With DFT (PBE), we obtain for YSc6InN8 in Pmm2 (+0.75% biaxial strain in the (001) plane) a d_max from Sc to its first coordination shell of 2.348 Å and a strain perpendicular to the (001) plane of -0.360 %.